Computed values

aluminum nitride (P63mc, hexagonal), ordered substitutional alloy with Ga occupying 1/2 of the Al sites, wurtzite, charge-neutral AlGaN2 supercell, space group P3m1, Ga occupying entire (0001) planes by RPBE → average lattice constant a (per host unit cell) 3.193 angstrom, c_avg (host-cell basis) 5.177 angstrom
gallium arsenide (F-43m, cubic), ordered substitutional alloy with Al occupying 1/8 of the Ga sites, neutral Ga7AlAs8 supercell, space group F-43m by RPBE → average lattice constant a (per host unit cell) 5.800 angstrom